DFT results

| crystal | space group | system | theory | calculated band gap [eV] |
|---|---|---|---|---|
| orthorhombic AlCa2Sb | #38 | - | LAK | 0.00 |
| trigonal AlGaN2 | #156 | [0001] axis strained uniaxially by +3% | PBE0 | 4.62 |